ordered AuBr0.5I0.5, substitutional zinc on the gold site in a sheet, 25% Zn substitution
functional: PBEsol
theoretical largest gap near E_F: 0.588 eV
theoretical HOMO-LUMO gap: 0.000 eV

Ni2Ge (P63/mmc), Bi substituting for Ge, 1 in 12
functional: HSEsol
density of states within about 0.4 eV of the Fermi energy: 0.386 states/eV per atom

orthorhombic ZrAuGaSn (Pmmm, #47), neutral gold monovacancy, 32-atom simulation cell
functional: r2SCAN
density of states within about 0.4 eV of the Fermi energy: 0.416 states/eV per atom

monoclinic VTeSe4 (C2/m, #12), substitutional bismuth on the tellurium site, site fraction 1/6
functional: r²SCAN+D3(BJ)
density of states within about 0.4 eV of the Fermi energy: 0.355 states/eV per atom
spin polarization ratio near the Fermi energy: 36.49 %
total spin moment per cell: 6.585 μB
maximum local spin moment: 1.558 μB

orthorhombic Pb2CdS3 (Cmcm, #63), (001) surface plane, slab thickness = 8.7 Å
functional: MS1
remark: doubtful: it includes the strain energy of another functional's geometry
E_surf: 0.2 J m⁻²

tetragonal SrCaAg (I4mm, #107), neutral strontium monovacancy, 27-atom host supercell, chemical potentials taken from the elemental phases
functional: MACE-MPA-0 (machine-learned potential)
defect formation energy: 0.9 eV

cubic PdPS (P213, #198), (001) surface plane, slab thickness = 14.5 Å
functional: PBEsol
mean NN distance: 2.203 Å
separation of the film's two opposite outermost atomic planes: 12.86 Å
shortest interatomic distance d_min: 2.106 Å

Pd3CuSe6 (R3), Ni substituting for Pd (site 1 of 3), 1 in 12
functional: r2SCAN
a: 6.412 Å
length of lattice vector c: 16.70 Å
average distance from the dopant site to its 6 nearest neighbors: 2.437 Å
atomic volume change ΔΩ/Ω_0: -1.012 %

tetragonal Pt3Cu2Al10 (I4/mmm, #139), substitutional zinc on the copper site, site fraction 1/4
functional: N12
ΔE_sub: 0.5 eV

Hg3Zn2Te5 (I-4m2), (100) surface, 8.9 Å film
functional: HISS
theoretical band-gap energy: 1.8 eV

RhNi2Zn3 (P4/mmm), (101) surface, 5.5 Å film
functional: r2SCAN
theoretical band-gap energy: 0.0 eV

Nb3Ir (Pm-3n)
functional: LDA
density of states within about 0.4 eV of the Fermi energy: 0.772 states/eV per atom

monoclinic Cu6Zn5Ge (P2/m, #10), (001) surface plane, slab thickness = 6.4 Å
functional: PBEsol
E_surf: 1.2 J m⁻²

cubic LaYAgZn (F-43m, #216), (110) surface plane, slab thickness = 15.5 Å
functional: r2SCAN
E_surf: 0.9 J m⁻²

VCdI4, neutral cadmium monovacancy in a sheet, 36-atom simulation cell
functional: HSE06
remark: doubtful
ionization potential: 6.1 eV

MgHg2ZnS4 (R3m), (11-20) surface, 4.0 Å film
functional: r2SCAN
ionization potential: 6.1 eV